DFT results

* hydroxylated hexagonal La2O3(0001) surface at a coverage of 10.0 OH nm⁻², C atom (in C6H6N; bonded to N and 2 C) of the adsorbed product of the step OH* + aniline → NHPh* + H2O, coverage 0.83 per nm²: r2SCAN on r2SCAN+rVV10 geometries (remark: one of several forms of this termination; the surface is metastable, as it has a lower form; the product may have lower forms; a little less sure, as it converged slowly) final-state partial charge on C from Bader analysis, including the charge of the core hole -0.80 e, ΔN_Bader of the adsorbate (core-hole state minus ground state, overestimates charge transfer) 0.15